Computed values

Calculations on a Zn atom (bonded to 4 O; 3.34 Å from the defect) at an O vacancy holding one H (charge -1; as H on metal; the missing O was bonded to 2 Ga and 1 Zn; nearest metals Ga at 1.8 Å, Ga at 1.9 Å, Ga at 3.1 Å, Ga at 3.1 Å and Zn at 3.3 Å) in amorphous oxide of Ga and Zn in the atomic ratio 2:1 with r²SCAN (remark: such values missed their lab check; a learned potential made the glass; metals trap two of the electrons) yield a ⁶⁷Zn quadrupole coupling constant (C_Q) of 13.1 MHz and an electric field gradient asymmetry parameter of 0.24.
With r2SCAN with semicore states, we obtain for a Zn atom (bonded to 5 O at 1.92 to 2.20 Å) in amorphous In-Ga-Zn oxide (In:Ga:Zn = 2:1:3) (defect-free, quenched sample 6) (remark: such values missed their lab check; a learned potential made the glass; the sign means little, as η is near 1) a ⁶⁷Zn quadrupole coupling constant (C_Q) of 27.9 MHz.
With HSE06 on r2SCAN geometries, we obtain for a Zn atom (bonded to 4 O; 3.63 Å from the defect) at an O vacancy (charge +2; the missing O was bonded to 2 Ga and 1 Zn; nearest metals Zn at 2.8 Å, Ga at 2.9 Å, Ga at 3.0 Å, Zn at 3.0 Å and Ga at 3.3 Å) in amorphous oxide of Ga and Zn in the atomic ratio 1:2 (remark: such values missed their lab check; a learned potential made the glass; includes a lasting rearrangement of the glass) a ⁶⁷Zn quadrupole coupling constant (C_Q) of 23.0 MHz.
Calculations on a Zn atom (bonded to 4 O; 3.96 Å from the defect) at an O vacancy holding two H (charge 0; as two H on metals; the missing O was bonded to 4 Zn; nearest metals Zn at 1.6 Å, Zn at 2.1 Å, Zn at 2.1 Å, Zn at 2.7 Å and Zn at 3.5 Å) in amorphous oxide of Ga and Zn in the atomic ratio 1:5 with HSE06 on r2SCAN geometries (remark: such values missed their lab check; a learned potential made the glass; includes a lasting rearrangement of the glass) yield a ⁶⁷Zn quadrupole coupling constant (C_Q) of 24.5 MHz.
With r2SCAN with semicore states, we obtain for a Zn atom (bonded to 5 O at 2.01 to 2.31 Å) in amorphous oxide of In and Zn in the atomic ratio 1:3 (pristine structure from quench run 7) (remark: such values missed their lab check; a learned potential made the glass) a ⁶⁷Zn quadrupole coupling constant (C_Q) of 11.7 MHz.
Calculations on a Zn atom (bonded to 4 O; 3.82 Å from the defect) at an O vacancy with one H 2.2 Å away (charge -1; as H on metal; the missing O was bonded to 1 Ga and 3 Zn; the metals nearest to the vacant site are Zn at 1.5 Å, Zn at 1.9 Å, Zn at 2.1 Å, Ga at 2.3 Å and Ga at 3.4 Å) in amorphous oxide of Ga and Zn in the atomic ratio 1:1 with HSE06 on r2SCAN geometries (remark: such values missed their lab check; a learned potential made the glass; the structure isn't a minimum in HSE06; metals trap two of the electrons) yield a ⁶⁷Zn quadrupole coupling constant (C_Q) of 31.2 MHz.
Calculations on a Zn atom (bonded to 4 O; 3.57 Å from the defect) at an O vacancy with two H 4.3 Å away (charge 0; as two H on metals; the missing O was bonded to 4 In; the metals nearest to the vacant site are In at 2.2 Å, In at 2.7 Å, In at 2.7 Å, In at 2.9 Å and Zn at 3.0 Å) in amorphous oxide of In and Zn in the atomic ratio 1:2 with LAK on r2SCAN geometries (remark: such values missed their lab check; a learned potential made the glass; includes a lasting rearrangement of the glass) yield a ⁶⁷Zn quadrupole coupling constant (C_Q) of 29.4 MHz.
With HSE06 on r2SCAN geometries, we obtain for a Zn atom (bonded to 5 O; 3.46 Å from the defect) at interstitial H (charge -1; as a hydroxyl; nearest metals Ga at 2.4 Å, In at 2.5 Å, Ga at 2.5 Å, Zn at 2.6 Å and Zn at 2.6 Å) in amorphous phase of In-Ga-Zn-O with 5:1:6 cation stoichiometry (remark: such values missed their lab check; a learned potential made the glass; it may ionize in a larger cell; metals trap two of the electrons, and in HSE06 such forms are almost never as stable as charge +1; includes a lasting rearrangement of the glass) a ⁶⁷Zn quadrupole coupling constant (C_Q) of -27.3 MHz.